Calculations on a surface Ta atom (bonded to 2 H and 10 Ta, and to Si of the adsorbate; 0.1 Å above the adsorbate-free surface's top heavy atom) beside reacted SiH4 (split into SiH (on Ta) and 3 × H (on Ta)) on pristine tantalum (110) substrate (adsorbed at a surface density of 0.81 × 10¹⁴ per cm²) with r2SCAN ΔSCF on r2SCAN+rVV10 geometries (remark: its lab check passed, but had no case like this; other products may be lower) yield a Ta 4f7/2 core-level binding energy relative to EF (calibrated against one experimental peak) of 22.35 eV, a Ta 4f7/2 CLS relative to the substrate component of 0.78 eV, a Ta 4f7/2 initial-state shift vs. the substrate line of 0.88 eV and a core-hole screening contribution to the Ta 4f7/2 BE shift relative to the substrate signal of -0.10 eV.